DFT results

Ti-Ru-Zn-Cd compound Ti₃RuZnCd (I4/mmm) | MACE-MPA-0 (machine-learned potential) | heat of formation -0.24 eV per atom
Sr-Hg-Ga compound SrHg₂Ga₂ (I4/mmm) | DFT (PBEsol) | heat of formation -0.39 eV per atom
MgTi2Sn (P4/mmm) | WC | heat of formation -0.19 eV per atom
PtTeCl₂ (P2₁/m) | r²SCAN+rVV10+SOC | heat of formation -0.60 eV per atom